HSE06 run on NaAg3ZrS4 [P-43m] (remark: doubtful: two programs disagree under PBEsol) finished: ν (Hill average) = 0.304, isotropic aggregate V_S = 1.869 km s⁻¹, elastic Debye temperature θ_D = 210.3 K